First-principles data

formula & case & functional & remark & change in ionisation energy from the bare film (from the bulk band edge, mean of both faces) [eV] \\
\hline
free-standing (010) slab of monoclinic (P21/c) ZrO$_2$ with 6 cation layers & with 2 adsorbed H$_2$O per face in a 27 Å² surface unit cell & one-shot HSE06 on r2SCAN+rVV10 orbitals and geometries & not checked against measurements; sensitive to the arrangement of H & -2.01 \\
vacuum-separated Hf$_{0.5}$Zr$_{0.5}$O$_2$ (101) slab containing 8 cation planes and constructed from the non-centrosymmetric orthorhombic structure (space group Pca2_1) & adsorbed OH⁻/H⁺ pairs at 1 per 37 Å² (anion on the positive face, cation on the negative), alternately stacked Hf and Zr planes, polar direction parallel to c & r2SCAN+rVV10 & not checked against measurements; the bare film is only metastable; sensitive to the arrangement of H & -0.45 \\
unsupported (01$\bar{1}$1) film of hexagonal (P-3m1) La$_2$O$_3$, 6 cation layers thick & Miller indices referred to a 3.9 × 3.9 × 6.1 Å cell, 2×1 surface cell, 3 NH$_3$ adsorbed per 55 Å² cell on each surface & one-shot HSE06 on r2SCAN+rVV10 orbitals and geometries & not checked against measurements; some molecules are loosely bound and turn easily; sensitive to the arrangement of H & -0.80 \\
freestanding (001)-oriented film of θ-phase Al$_2$O$_3$ (C2/m, 6 cation layers thick) & Miller indices referred to a 11.8 × 2.9 × 5.6 Å cell, 2×1 surface cell, 1 H$_2$O adsorbed per 34 Å² cell on each surface & one-shot HSE06 on r2SCAN+rVV10 orbitals and geometries & not checked against measurements; sensitive to the arrangement of H & -3.13 \\